First-principles data

gaseous NCC was studied in ωB97M-V//ωB97X-D3(BJ) (remark: not checked against measurements), where its adiabatic ionisation energy equals 10.88 eV.
Within HSE06 + Boltzmann transport with a constant mean free path, V₂La₃N₆ (I4/mmm) (r2SCAN structure) (remark: not checked against measurements) is found to have a three-axis average of the transverse orbital MR at a field-mean free path product of 100 T nm of 0.47 %, a three-axis average of the transverse orbital MR at a field-mean free path product of 1000 T nm of 31 %, an orbital Δρ/ρ (B ∥ I, three-axis average, Bℓ = 100 T nm) of 0.32 % and an orbital Δρ/ρ (B ∥ I, three-axis average, Bℓ = 1000 T nm) of 16 %.
substitutional N at the O site in amorphous InGaZnO₄ (at an O site originally bonded to Ga at 1.83 Å, Zn at 1.93 Å, Zn at 1.96 Å, Fermi level at the conduction band minimum, against ½N2 and ½O2) was studied in DFT-HSE06 (remark: a learned potential made the glass; not checked against measurements, and a related check on crystals missed; one site in one model; includes a lasting rearrangement of the glass), where its formation energy at charge +1 equals 5.78 eV.
Within LAK on r2SCAN geometries, an O atom (bonded to 1 In and 3 Zn at 1.96 to 2.12 Å) in amorphous In-Zn-O with In:Zn = 1:1 (defect-free, quenched sample 1) (remark: such values missed their lab check; a learned potential made the glass; the sign means little, as η is near 1) is found to have a ¹⁷O quadrupole coupling C_Q (eQV_zz/h) of -2.52 MHz.
Mo(321): cyclo[CCHCH(O)CHCH]* → cyclo[CCCH(O)CHCH]* + H* was studied in harmonic transition-state theory on r2SCAN+rVV10//rev-vdW-DF2 (remark: the same calculation in rev-vdW-DF2 missed its lab check on barriers), where its log10(kf/s⁻¹) at 200 °C equals 11.3, its log10(kf/s⁻¹) at 300 °C equals 11.7, its log10(kf/s⁻¹) at 400 °C equals 12.0 and its log10 kb (s⁻¹ per site, unit coverages) at 300 °C equals 2.4.
an O dangling bond (backed by one Si) near the interface of SiO2 on the polar faces of 4H-SiC (3.3 Å into the amorphous SiO2 from interface 1, the Si face, (0001), of 4H-SiC against SiO2, total charge 0, reaction: O-H → bare O + H on a nearby anion) was studied in DFT-HSE06 (remark: one path at one site in one model; not checked against measurements), where its Ea (forward) equals 2.64 eV.
Mg-doped Pbcn HfO₂ (3.12 cat.% Mg) with compensating O vacancies on 1.56% of O sites (clamped to the polar phase's (001) plane at 0% biaxial strain, in its own lowest orientation, one quasi-random Hf31MgO63 cell) was studied in DFT-PBEsol (remark: not checked against measurements), where its energy difference from the polar Pca2_1 film, E − E_film(Pca2_1) equals 86.3 meV per formula unit.
Within r2SCAN+rVV10, layered hexagonal (held flat) AlN with In on 33.3% of the cation sites (clamped to the wurtzite phase's (0001) plane at +1% biaxial strain, one quasi-random Al32In16N48 cell) is found to have an Al effective coordination number of 3.4, a mean bond length at Al sites of 1.847 Å, an In effective coordination number of 3.7, a mean bond length at In sites of 2.072 Å, a N effective coordination number of 3.2 and a mean bond length at N sites of 1.888 Å.
A Zn atom (bonded to 4 O at 1.87 to 2.09 Å) in amorphous multicomponent oxide with In, Ga and Zn cations in a mole ratio of 2:1:2 (defect-free, quenched sample 4) was studied in HSE06 on r2SCAN geometries (remark: such values missed their lab check; a learned potential made the glass), where its ⁶⁷Zn NQCC (C_Q) equals 29.8 MHz.
Within HSE06 ΔSCF, an O atom (bonded to 2 Si at 1.60 to 1.66 Å with an angle of 150°; 3.7 Å from the defect's centre; 0.9 Å into the amorphous SiO2 from the interface) at a Si dangling bond (backed by three Si, a centre of the Pb family) (charge -1; 0.3 Å into the Si from the interface) in a stack of SiO2 on Si(111) (remark: atoms' shifts narrowly missed their lab check; one small model of the interface) is found to have an O 1s BE shift (reference: mean peak position inside the amorphous SiO₂, defect absent) of -1.34 eV.
the reaction 23 NiSi(s) + Ni(Me-amd)2(g) → 12 Ni2Si(s) + Si3N4(s) + 8 SiC(s) + 9 H2(g) (Me-amd: N,N'-dimethylacetamidinate) was studied in RPBE//rev-vdW-DF2 (remark: this method missed its lab check, putting depositions too far uphill), where its ΔE_elec of reaction equals -4.71 eV, its ΔG_rxn (200 °C, each gas at 1 bar) equals -10.17 eV, its ΔG_rxn (300 °C, each gas at 1 bar) equals -10.93 eV and its ΔG_rxn (400 °C, each gas at 1 bar) equals -11.68 eV.
SiClN(CH₃)₂ on Si-terminated RhSi(011) in the MnP structure, indexed with b < a < c was studied in rev-vdW-DF2, where its net QTAIM charge on the adsorbate equals 0.17 e, its ΔΦ_ads at an area of 1.58 nm² per adsorbate equals -0.51 eV and its wavenumber of the stiffest harmonic adsorbate mode equals 3028 cm^-1.